Calculated properties

Q: What does DFT (PBEsol) give for Zr_W at a ⟨100⟩-type edge dislocation in W (space group No. 229) (slip vector ⟨100⟩ on (011), line sense along ⟨011⟩, one defect per 8.9 Å of dislocation length)?
A: The Zr nearest-neighbour distance at the dislocation core is 2.58 Å, the net charge of Zr at the dislocation core from Löwdin population analysis is 0.10 e, the distance r from the core center, most stable site is 1.5 Å and the Voronoi excess volume of its most favourable core site before segregation is 24.5 %.